First-principles data

Within LAK on r2SCAN geometries, a Zn atom (bonded to 5 O; 3.93 Å from the defect) at interstitial H (charge +1; as a hydroxyl; nearest metals Zn at 2.3 Å, Ga at 2.5 Å, In at 2.6 Å, Zn at 2.8 Å and In at 2.9 Å) in low-density amorphous InGaZnO4 (5.53 g/cm³) (remark: such values missed their lab check; a learned potential made the glass) is found to have a QCC C_Q for Zn-67 of 21.9 MHz.